First-principles data

At the r2SCAN with a full core hole level, an O atom (neighbours Ga at 1.97 Å (which has 5 O), Zn at 2.11 Å (5 O), In at 2.16 Å (5 O), In at 2.33 Å (4 O); 3.54 Å from the defect) at an O vacancy (charge 0; the missing O was bonded to 2 In, 1 Ga and 1 Zn; nearest metals In at 1.9 Å, Zn at 2.0 Å, Ga at 2.0 Å, In at 2.1 Å and Zn at 3.3 Å) in amorphous InGaZnO4 (1 eV broadening, energy scale calibrated to ZnO's measured peak) (remark: such values missed their lab check; a learned potential made the glass) shows an O K-edge absorption onset at a cross section of 0.25 Mb of 531.93 eV, a spectral centroid E_c of the oxygen K-edge absorption in the range 528 to 548 eV of 538.41 eV, an O K-edge XANES peak energy (peak 1 of 3) of 534.2 eV, a hν at the 2nd of 3 O K-edge absorption maxima of 542.1 eV and an O K-edge absorption peak energy (3rd of 3 peaks) of 545.4 eV.
According to r2SCAN ΔSCF on r2SCAN+rVV10 geometries, a C atom (in C7H12NZr; bonded to H, 2 C and Zr; one of 5 alike) of the adsorbed product of the step O-Zr(C5H5)(NMe2)2* → O-ZrH(C5H5)(NMe2)* + MeN=CH2 (earlier: ZrCp(NMe2)3 binds at O-H and loses NMe2 as HNMe2) on hydroxylated α-cristobalite SiO2(101) (single silanols, 4.9 OH/nm²) (surface concentration Γ = 0.61 nm⁻²) (remark: its lab check passed, but had no case like this; the product may have lower forms) has a C 1s binding energy (referenced to the vacuum level of the adsorbate-free surface, calibrated to one measured line) of 290.38 eV.